DFT results

| formula | symmetry | theory | remark | result |
|---|---|---|---|---|
| cubic FeRhBe2 | Fm-3m | DFT-r2SCAN | the magnetic order is undecided | max. atomic moment 2.40 μB; net magnetization 0.69 T; Fermi-level spin polarization magnitude 68 % |
| orthorhombic MgAu3Al5 | Imm2 | DFT-r2SCAN | - | magnetic moment per atom 0.00 μB per atom |
| trigonal Cu5FeSc5CrO13 | P3m1 | r²SCAN+U | - | calculated density 4.64 g cm⁻³; energy relative to competing phases 29 meV atom⁻¹ |
| Mo19O48 | P1 | r²SCAN+U | - | cell volume per atom 18.0 Å3/atom |